Within transition-state theory on HSE06-D3(BJ)//r2SCAN+rVV10, the reaction MoCl5 → MoCl4* + Cl* on amorphous HfO2 with 6.7 F per nm² (1.19 nm² cell, gas at 10 Pa) (remark: r2SCAN+rVV10 missed its lab check on sticking probabilities; a lower path may exist; one patch of a glass that a learned potential made; the slab has a lower form) is found to have a log kb (base 10, backward reaction, s⁻¹) at 250 °C of 6.8 and a log10 of the gross forward rate per site in s⁻¹ at 250 °C, not corrected for the reverse reaction of 4.1.

Within transition-state theory on optB88-vdW//r2SCAN+rVV10, the reaction C8H10N* + H2 → PhNMe2 + H* at a full inhibitor layer of N,N-dimethylaniline (bound by PhNMe2 → C8H10N* + ½ H2; 2.0 per nm²) on clean W(110) surface (cell footprint 1.48 nm², gas pressure set to 10 Pa) (remark: r2SCAN+rVV10 missed its lab check on layers' densities and losses; other bonds change too) is found to have a log kb (base 10, backward reaction, s⁻¹) at 250 °C of -2.3, a −kB d ln k_des/d(1/T) of the gaseous product at 250 °C of 2.76 eV and a 250 °C desorption rate constant of the gaseous product, as log10(k/s⁻¹) of -5.7.

Within transition-state theory on r2SCAN+rVV10, the reaction Ru(EtCp)(NC4H4) → C11H12NRu* + H* (by C-H scission, on the surface's metal atoms; Ru(EtCp)(NC4H4) = (ethylcyclopentadienyl)(pyrrolyl)ruthenium) at a full inhibitor layer of bis(dimethylamino)dimethylsilane (bound by SiMe2(NMe2)2 → SiC4H12N* + C2H6N*; 1.1 per nm²), less one molecule per cell, on clean TiN(100) (cell footprint 1.78 nm², gas pressure set to 10 Pa) (remark: not checked against measurements; its electronic state is in doubt; with estimated vibrations) is found to have a log kb (base 10, backward reaction, s⁻¹) at 250 °C of -3.0.

The reaction Hf(NMe2)4 → C8H23HfN4* + H* (by C-H scission; Hf(NMe2)4 = tetrakis(dimethylamido)hafnium) at a full inhibitor layer of butyl(dimethylamino)dimethylsilane (bound by SiMe2(nBu)(NMe2) → SiC8H20N* + ½ H2; 1.9 per nm²), less one molecule per cell, on clean Ru(0001) surface (cell footprint 1.57 nm², gas pressure set to 10 Pa) was studied in transition-state theory on optB88-vdW//r2SCAN+rVV10 (remark: not checked against measurements; a higher saddle may lie on the way; an unconfirmed saddle; no path to this product was searched; the inhibitors move aside, over an unknown barrier; with estimated vibrations), where its log kb (base 10, backward reaction, s⁻¹) at 250 °C equals 6.4.